{"formula": "CaS", "sg": "P63/mmc", "case": "+0.5% uniaxial strain along [11-20]", "xc": "r2SCAN meta-GGA", "elastic strain energy [meV per atom]": 0.141, "σ_uniaxial (tensile > 0) [GPa]": 0.464}